| Formula | Symmetry | System | Theory | Remark | Total magnetic moment per atom [μB/atom] |
|---|---|---|---|---|---|
| Ti$_3$Cu$_4$ | #139 | (001) biaxial strain, ε = -1% | r²SCAN+D3(BJ)-ATM | - | 0.1 |
| ScIr$_2$Pb | #225 | - | LDA | - | 0.1 |
| CoC$_2$N$_2$S$_2$ | #12 | pressurized to 0.5 GPa | LDA | - | 0.1 |
| VSnS$_2$Se$_2$ | #164 | - | optB86b-vdW+SOC | - | 0.2 |
| VZr$_2$TiN$_4$ | #65 | - | GGA-PBEsol | - | 0.1 |
| rhombohedral TiAlO3 | R-3 | +1% biaxial (0001) strain at constant perpendicular cell length | HSE | - | 0.2 |
| MnAl | #221 | - | LDA | - | 0.9 |
| BaNi2Sn2O7 | I4/mmm | - | r²SCAN | not the ground state | 0.3 |